formula & space group & case & method & remark & lowest optical phonon at the zone centre (negative if imaginary) [cm⁻¹] \\
\hline
NiCr2SnO6 & R3 & - & SevenNet-0 (machine-learned potential) & - & 155.6 \\
Co$_{8}$NbW & P4/m, No. 83 & - & MACE-MPA-0 (machine-learned potential) & - & 111.1 \\
Nb$_{8}$Pt & Fmmm, No. 69 & - & GFN1-xTB (tight binding) & - & 41.16 \\
CsSbSeTe & R3m & - & PET-OMAD-S (machine-learned potential) & - & 44.33 \\
Ir$_{6}$TiV & P$\bar{6}$m2, No. 187 & - & SevenNet-0 (machine-learned potential) & - & 41.13 \\
Co$_{2}$FeGa$_{3}$ & P4/mmm, No. 123 & - & r²SCAN & doubtful: it relaxed to a cell whose proportions differ from the given one's by over 8% & 108.4 \\
Nb$_{3}$O$_{8}$Sn & P2, No. 3 & - & PET-OMat-S (machine-learned potential) & - & 65.82 \\
C3H6NSb & C2/c & at 3 GPa & r²SCAN+D3(BJ) & - & 38.69 \\
BiMg$_{2}$O$_{6}$Sc & R3, No. 146 & - & MACE-MPA-0 (machine-learned potential) & - & 173.7 \\
carbon dioxide (CO$_{2}$) & Pnma, No. 62 & 2 GPa & r²SCAN+D3(BJ) & - & 58.21 \\
PtGe2SeTe2 & Imm2 & - & PET-OMat-S (machine-learned potential) & - & 36.55 \\
AuNi$_{2}$ & P$\bar{3}$m1, No. 164 & - & PBEsol & - & 84.05 \\
Cs$_{2}$S$_{4}$SrZn$_{2}$ & C2/m, No. 12 & - & r²SCAN & - & 45.12 \\
Cu$_{2}$MnSSe$_{3}$Si & Cm, No. 8 & - & PBEsol & - & 49.81 \\
Cu$_{2}$Ni$_{2}$RhTa & Imm2, No. 44 & - & PBEsol & - & 96.31 \\
Ba6Pt5O15 & R32 & - & SevenNet-0 (machine-learned potential) & - & 27.22 \\
Ti2WB2 & P4/mbm & - & PBEsol & - & 148.2 \\
CaHfN$_{2}$O$_{8}$ & P$\bar{3}$, No. 147 & - & MACE-MPA-0 (machine-learned potential) & - & -90.54 \\
Co$_{4}$Ni$_{3}$ & I4/mmm, No. 139 & - & PET-OMat-S (machine-learned potential) & - & 96.42 \\
Co$_{2}$Gd$_{3}$Zn & P4/mmm, No. 123 & - & PET-OMat-S (machine-learned potential) & - & 43.40 \\
Mg$_{4}$O$_{7}$Zn$_{3}$ & R3m, No. 160 & - & rigid-ion Morse (force field) & - & 76.76 \\
C$_{3}$H$_{6}$N$_{2}$S & P2$_{1}$/c, No. 14 & 2 GPa & PET-OMAD-S+D3(BJ) (machine-learned potential) & - & 36.43 \\
C$_{3}$H$_{3}$IN$_{2}$O$_{3}$ & P2$_{1}$/m, No. 11 & - & rVV10 & - & 35.40 \\
BMn$_{2}$Pd & Cmcm, No. 63 & - & PET-OMat-S (machine-learned potential) & not the ground state & 118.3 \\